* Bi2S5 (C2): r2SCAN+rVV10 magnetization M 0.00 μB per atom
* CoPd₂Te₂ (Ibam), double counting: fixed, bands: pbesol, kelvin: 600: PBEsol+DMFT at 600 K with a fixed double counting, paramagnetic paramagnetic DMFT band gap 0.0 eV, mass enhancement m*/m from DFT+DMFT 1.24, γ per formula unit (DMFT) 5.2 mJ/(mol K²), maximum persistent local magnetic moment along one axis in the paramagnetic state (DMFT) 0.17 μB, maximum DMFT instantaneous local moment √⟨m_z²⟩ 1.40 μB
* Fe2MoO6 (Cmc21): r2SCAN+U magnetization M 0.00 μB per atom
* BaVO₃ (R3̄m): r2SCAN magnetization M 0.20 μB per atom
* BaSr3Pt3Au2 (Cmcm): r2SCAN formation energy from the elements -0.82 eV/atom
* Cr3ZnN (P-4m2): r2SCAN incompressibility 129 GPa
* maghrebite (MgAl₂(AsO₄)₂(OH)₂·8H₂O): HSE06 calculated E_g 6.30 eV
* VBi₃ (Pnma): r2SCAN+rVV10 formation energy from the elements 0.09 eV/atom
* GaMoO4 (I41md): r2SCAN+U site magnetic moment (max.) 0.54 μB, magnetisation μ_0M 0.00 T, energy of the lowest non-ferromagnetic order relative to the ferromagnetic state -9 meV per magnetic atom
* Fe₃Ga₂Ge (P6/mmm): r2SCAN volume 14.7 Å3/atom
* Co₁₃Ir₄B₂ (Cmmm): r2SCAN formation energy from the elements 0.03 eV/atom
* Rh₃RuO₈ (Immm): r2SCAN volume 10.4 Å3/atom